Calculated properties

tetragonal Ga5RuMg (#123) was studied in r2SCAN, where its volume equals 17 Å³ per atom.